DFT results

r2SCAN+rVV10 gives a P6$_{3}$/mmc AlTi$_{4}$N$_{3}$(0001)/Pm-3m ScPt(111) stack a work of separation of 3.76 J/m², a shortest distance across of 2.51 Å and a contact potential of 0.53 eV.
r2SCAN+rVV10 gives a C2/m arsenic telluride (001)/P-3m1 SrZn$_{2}$P$_{2}$(0001) stack a work of separation of 0.51 J/m², a shortest distance across of 2.59 Å and an interface dipole of -0.48 eV.
r2SCAN+rVV10 with HSE06 band edges gives Cmcm zirconium disilicide (001)/P-4m2 CdZnTe$_{2}$(100) [zincblende (110)] (remark: this method failed a lab check: a barrier's change between two metals on one substrate) an electron barrier of 0.53 eV and a hole barrier of 1.00 eV.
r2SCAN+rVV10 predicts that a P-6m2 indium monoselenide (0001)/C2/m Gd$_{3}$BiO$_{3}$(20-1) stack has a work of separation of 0.98 J/m², a shortest distance across of 2.67 Å and an interface dipole of 0.61 eV.
r2SCAN+rVV10 with HSE06 band edges predicts that P6/mmm LaCu$_{2}$(10-10)/F-43m ScNiBi(110) (remark: this method failed a lab check: a barrier's change between two metals on one substrate) has an electron barrier of 0.24 eV and a hole barrier of -0.03 eV.
r2SCAN+rVV10 predicts that a P6$_{3}$/mmc Pt$_{2}$B(10-10)/P4/nmm NdSF(001) stack (remark: this method failed a lab check: work of separation) has a work of separation of 1.09 J/m².
HSE predicts that I-42d CuAlSe2(110) on F-43m ZnSe(110) has a valence offset (film less substrate) of 0.45 eV.
r2SCAN with HSE06 band edges gives Lu$_{3}$Si$_{5}$ on zinc sulfide (110) (remark: this method failed a lab check: a barrier's change between two contacts on one III–V crystal; this method failed a lab check: a barrier's change between two nitrides or other such compounds on Si or Ge) an electron barrier of 1.25 eV and a hole barrier of 2.11 eV.